Simulation summary

With r2SCAN+rVV10, we obtain for the reaction HfCl4 → HfCl3* + Cl* at a full inhibitor layer of isopropanol (bound by iPrOH → C3H7O* + ½ H2; 4.0 per nm²), less one molecule per cell, on W (110), bare (simulation cell cross-section 1.48 nm²) (remark: an unconfirmed saddle) a Bader charge of the reacting W atom at the transition state of 0.11 e, a Bader charge of the reacting Hf atom at the transition state of 2.02 e and a Bader charge of the reacting Cl atom at the transition state of -0.68 e.